{"compound": "ScInO3", "space_group": "No. 148", "method": "HSE06 hybrid DFT", "calculated minimum vertical gap between the valence and conduction bands [eV]": 5.09}
{"compound": "RuTa2O7F", "space_group": "No. 65", "system": "temperature: 300, mass of: O, mass: 1.0", "method": "Boltzmann equation in r2SCAN, with O's mass set to 1", "mean relative phonon linewidth at 300 K (BTE, r2SCAN, one element's mass changed) [%]": 0.91, "share of κ_lat due to interband phonon tunnelling at 300 K (r2SCAN, Boltzmann equation, mass substitution on one element) [%]": 0.64, "Γ_4ph/Γ_total of heat-carrying phonons at 300 K (r2SCAN, BTE, mass of one element changed) [%]": 7.3, "phonon MFP at 50% κ_L accumulation at 300 K from the r2SCAN BTE with the atomic mass of one element modified [nm]": 86.4}
{"compound": "LiSc2O3", "space_group": "Immm", "method": "isotropic Eliashberg theory in r2SCAN", "isotropic Eliashberg T_c [K]": 1.0}
{"compound": "Cs2Pd2Sn", "space_group": "No. 166", "method": "G0W0 from r2SCAN", "excited-electron lifetime at 2 eV from one-shot GW [fs]": 2.4, "inelastic mean free path of electrons at 2 eV from one-shot GW [nm]": 0.8, "inelastic mean free path of electrons at 5 eV from one-shot GW [nm]": 0.44, "hot-hole lifetime at 2 eV (G0W0) [fs]": 6.7, "hot-hole inelastic mean free path λ_h at 2 eV from one-shot GW [nm]": 0.7}
{"compound": "ordered Zr0.25Ti0.75Al", "space_group": "No. 123", "method": "r2SCAN meta-GGA", "mass density [g cm⁻³]": 4.21, "E_hull (compound itself excluded from the hull) [meV/atom]": 38, "cohesive energy [eV atom⁻¹]": 4.69, "density of states at the Fermi energy [per eV per atom]": 0.79}
{"compound": "Sr3MgTa2O9", "space_group": "P-3m1", "system": "gap: own", "method": "r2SCAN, with independent particles", "max. principal optical refractive index extrapolated to zero photon energy": 2.06, "effective single-oscillator energy [eV]": 8.2}
{"compound": "Ta3O7F", "space_group": "No. 35", "method": "r2SCAN meta-GGA", "bulk modulus B_0 [GPa]": 242}
{"compound": "Tb3Co2Ge3", "space_group": "No. 63", "system": "wavelength: 633, thickness: 10", "method": "r2SCAN meta-GGA", "minimum plasma energy over polarizations [eV]": 0.83, "ratio of the second-largest to the largest principal plasma energy": 0.45, "reflectance at 633 nm [%]": 45, "plasmonic FOM (−Re ε/Im ε) at 633 nm": 0.00, "lightness index L*": 71, "red–green coordinate a*": 2}